| Formula | Space group | System | Method | Remark | Result |
|---|---|---|---|---|---|
| intermetallic CoNiIr | P3m1 | - | r²SCAN-L | - | density of states within about 0.2 eV of the Fermi level 1.258 states/eV per atom; mean Fermi velocity 3.019 10⁵ m/s; spin polarisation near the Fermi level -34.94 %; largest spin moment on one atom 1.835 μB |
| Cs5CoSeO2 | P4/mmm | - | DFT-PBEsol | - | volume 35 Å³/atom |
| TiOCl (titanium(III) oxide chloride) | - | sheet | DFT (LDA) | - | density of states within about 0.2 eV of the Fermi level 0.548 states/eV per atom |
| HgBH5 | C2/c | - | DFT-r2SCAN | - | hole mass (harmonic mean over directions) 0.707 m_e |
| cesium lithium yttrium iodide Cs2LiYI6 | Fm-3m | uniaxially strained by +2% along [110] | DFT-r2SCAN | doubtful | hole mass (harmonic mean over directions) 0.942 m_e |
| Li2V2Se3S | P3m1 | - | TASK | - | hole mass (harmonic mean over directions) 1.229 m_e |
| B5PAs3Sb | R3m | +1% biaxial strain in the (0001) plane, other dimensions held | DFT-PBEsol | - | hole mass (harmonic mean over directions) 0.285 m_e; energy relative to the unstrained cell 3.007 meV/atom; mean in-plane stress, positive in tension 3.428 GPa |
| In4B2Sb3As3 | P-4m2 | - | DFT (LDA) | - | density of states within about 0.4 eV of the Fermi level 0.164 states/eV per atom |